Computed values

| Formula | Symmetry | Case | Theory | Near-Fermi-level density of states (DOS, window half-width ≈ 0.4 eV) [states/eV per atom] |
|---|---|---|---|---|
| trigonal WMo5N3 | P3m1 | neutral W-site vacancy, 36-atom cell | HSE | 0.405 |
| Ca2Ag3AlSn4 | P-4m2 | neutral Ag vacancy (5-fold site), 30-atom cell | r²SCAN | 0.260 |